Computed values

At the DFT (PBEsol) level, SnGe2Si2 in Cm (-3% biaxial strain in the (100) plane, other dimensions held) shows a mean in-plane normal stress in the tension-positive convention of -6.043 GPa.
According to DFT (PBEsol), Zn3TeO6 in R3 (-3.6% biaxial strain in the (0001) plane) has a mean in-plane normal stress in the tension-positive convention of -13.06 GPa.
According to DFT (PBEsol), Cu$_3$Se$_2$Te in P3m1 (biaxially strained by +3% in the (0001) plane) (remark: doubtful) has a mean in-plane normal stress in the tension-positive convention of 3.755 GPa.
According to DFT (PBEsol), In2S3 in R-3c (+3% biaxial strain in the (11-20) plane, other dimensions held) has a mean in-plane normal stress in the tension-positive convention of 4.499 GPa.
At the DFT (PBEsol) level, HfTa2Nb2N5 in I4mm (-1.6% biaxial strain in the (001) plane) shows a mean in-plane normal stress in the tension-positive convention of -14.80 GPa.
According to DFT (PBEsol), Cs2SnGeBr3Cl3 in Pmmm (+3% biaxial strain in the (001) plane) has a mean in-plane normal stress in the tension-positive convention of 1.603 GPa.
According to DFT (PBEsol), zinc-blende CdTe in F-43m (+1.5% biaxial strain in the (001) plane) has a mean in-plane normal stress in the tension-positive convention of 0.589 GPa.
At the DFT (PBEsol) level, IrCu$_2$ in I4/mmm (biaxially strained by -1% in the (110) plane) (remark: doubtful) shows a mean in-plane normal stress in the tension-positive convention of -2.841 GPa.
At the DFT (PBE) level, HfMoWTiO$_8$ in Pmmm (biaxially strained by -2% in the (100) plane) shows a mean in-plane normal stress in the tension-positive convention of -4.245 GPa.
According to DFT (PBE), CdZn5O6 in P3m1 (-1.5% biaxial strain in the (0001) plane, other dimensions held) has a mean in-plane normal stress in the tension-positive convention of -4.190 GPa.
At the PET-OMat-S (machine-learned potential) level, KGdIr$_2$Se$_6$ in P4/mmm (biaxially strained by -1.2% in the (001) plane) shows a mean in-plane normal stress in the tension-positive convention of -1.392 GPa.
According to DFT (PBEsol), CrWN$_2$ in P-6m2 (biaxially strained by -1% in the (0001) plane) (remark: doubtful) has a mean in-plane normal stress in the tension-positive convention of -7.718 GPa.
At the DFT (PBE) level, SbIn$_2$Bi$_3$ in P-6m2 (biaxially strained by -1.5% in the (10-10) plane) shows a mean in-plane normal stress in the tension-positive convention of -0.260 GPa.
According to DFT (PBEsol), Pb3Sn3S5Se in Cm (-4.5% biaxial strain in the (001) plane) has a mean in-plane normal stress in the tension-positive convention of -3.380 GPa.
According to r2SCAN meta-GGA, Sr$_2$HfTiO$_6$ in Pmm2 (biaxially strained by +3% in the (010) plane) has a mean in-plane normal stress in the tension-positive convention of 7.836 GPa.
At the r2SCAN meta-GGA level, Ba$_2$SrHfTi$_2$O$_9$ in Cmmm (biaxially strained by +2% in the (001) plane) shows a mean in-plane normal stress in the tension-positive convention of 6.655 GPa.
At the WC level, ordered Ga$_{0.5}$Al$_{0.5}$N in P4/mmm (biaxially strained by -1.6% in the (001) plane) (remark: doubtful) shows a mean in-plane normal stress in the tension-positive convention of -7.356 GPa.
At the DFT (PBE) level, Cd$_2$SnGeO$_6$ in R3 (biaxially strained by +1.6% in the (0001) plane) shows a mean in-plane normal stress in the tension-positive convention of 4.709 GPa.
According to PBE+D3(BJ), AgGaSSe in Pm (-2.25% biaxial strain in the (010) plane) has a mean in-plane normal stress in the tension-positive convention of -3.189 GPa.
According to DFT (PBE), GeSi$_2$N$_4$ in Pm ((100) biaxial strain, ε$_∥$ = -2.4%, ε$_⊥$ = 0) has a mean in-plane normal stress in the tension-positive convention of -13.19 GPa.
At the DFT (PBEsol) level, AuAg$_9$In$_2$ in P4/mmm ((100) biaxial strain, ε$_∥$ = +2.4%, ε$_⊥$ = 0) shows a mean in-plane normal stress in the tension-positive convention of 5.036 GPa.
At the DFT (PBE) level, ordered CdSe$_{0.5}$Te$_{0.5}$ in P3m1 (biaxially strained by +3% in the (0001) plane) shows a mean in-plane normal stress in the tension-positive convention of 1.907 GPa.
At the DFT (PBE) level, Au$_7$Cu$_3$ in C2 (biaxially strained by -3% in the (100) plane) shows a mean in-plane normal stress in the tension-positive convention of -3.114 GPa.
According to rev-vdW-DF2, SnMoS$_4$ in P-6m2 ((0001) biaxial strain, ε$_∥$ = +2.4%, ε$_⊥$ = 0) has a mean in-plane normal stress in the tension-positive convention of 4.996 GPa.
According to DFT (PBE), BaSrCa2Ti4O12 in I4/mmm (+3% biaxial strain in the (001) plane) has a mean in-plane normal stress in the tension-positive convention of 9.013 GPa.
At the rigid-ion Morse (force field) level, MnO in I-4m2 (+1.5% biaxial strain in the (001) plane) (remark: doubtful: it relaxed to a cell whose proportions differ from the given one's by over 8%) shows a mean in-plane normal stress in the tension-positive convention of -0.800 GPa.
According to r2SCAN meta-GGA, KLaSn$_2$O$_6$ in P4/mmm (biaxially strained by +3% in the (001) plane) has a mean in-plane normal stress in the tension-positive convention of 8.774 GPa.
At the DFT (PBE) level, half-Heusler DyPtBi ((001) biaxial strain, ε$_∥$ = -2.25%, ε$_⊥$ = 0) shows a mean in-plane normal stress in the tension-positive convention of -4.743 GPa.
At the rev-vdW-DF2 level, 2H-WTe2 in P63/mmc (+1.6% biaxial strain in the (0001) plane) shows a mean in-plane normal stress in the tension-positive convention of 2.328 GPa.
At the DFT (PBE) level, K$_4$Li$_2$AsP in Amm2 (biaxially strained by +1.5% in the (001) plane) shows a mean in-plane normal stress in the tension-positive convention of 0.463 GPa.
At the PET-OMat-S (machine-learned potential) level, IrRhCu$_6$ in P-6m2 ((0001) biaxial strain, ε$_∥$ = +2.4%, ε$_⊥$ = 0) shows a mean in-plane normal stress in the tension-positive convention of 8.148 GPa.
At the DFT (PBE) level, Ba$_2$SnTiO$_6$ in P4/mmm ((001) biaxial strain, ε$_∥$ = -3%, ε$_⊥$ = 0) shows a mean in-plane normal stress in the tension-positive convention of -12.65 GPa.